formula & case & method & remark & ¹⁷O quadrupole coupling C_Q (eQV_zz/h) [MHz] \\
\hline
non-crystalline InGaZnO4 formed by cooling at 3 kelvin per picosecond & O atom (bonded to 1 In, 1 Ga and 1 Zn; 2.97 Å from the defect) at an O vacancy (charge 0; the missing O was bonded to 2 In and 1 Zn; nearest metals Zn at 1.6 Å, In at 1.9 Å, In at 1.9 Å, Ga at 3.3 Å and Zn at 3.6 Å) & HSE06 on r2SCAN geometries & such values missed their lab check; a learned potential made the glass & 5.86 \\